Computed values

Compound, Method, Remark, Schottky barrier Φ_n [eV], Schottky barrier Φ_p [eV]
"Au(110)/BaMg2P2(10-11) Schottky contact, lattice match 3", r2SCAN+rVV10 with HSE06 band edges, this method failed a lab check: a barrier's change between two metals on one substrate, 0.548, 1.21